Calculated properties

DFT (r2SCAN) gives BaSrHf2O6 (space group Cmcm) a cell volume per atom of 14.2 Å3/atom.